Crystal & Case & Theory & Distance from Ta to O (the 5th to 6th nearest O) [Å] & Stretching force constant between Ta and O (the 5th to 6th nearest O) [eV/Å²] \\
\hline
monoclinic Ga$_2$O$_3$ & point defect Ta$_{\mathrm{Ga}}$, octahedral Ga site, charge +2 & r2SCAN meta-GGA & 2.08 & 4.1 \\